DFT results

When InPS4 in I-4 (gap: G0W0) is calculated with the Bethe-Salpeter equation (on r2SCAN's bands), the lowest singlet exciton binding energy from the Bethe–Salpeter equation is 0.399 eV, the energy of the first bright exciton relative to the lowest singlet exciton is 53 meV, the first bright exciton's total oscillator strength is 1.80 per nm³, the oscillator strength of the first bright exciton along its strongest polarization direction is 5.4 per nm³ and the singlet–triplet energy gap ΔEST is 138.3 meV.
When LuSbO3 in R-3 (gap: G0W0) is calculated with the Bethe-Salpeter equation (on r2SCAN's bands), the lowest singlet exciton binding energy from the Bethe–Salpeter equation is 0.744 eV, the energy of the first bright exciton relative to the lowest singlet exciton is 0.000 meV, the first bright exciton's total oscillator strength is 3.72 per nm³, the oscillator strength of the first bright exciton along its strongest polarization direction is 5.6 per nm³ and the singlet–triplet energy gap ΔEST is 620.8 meV.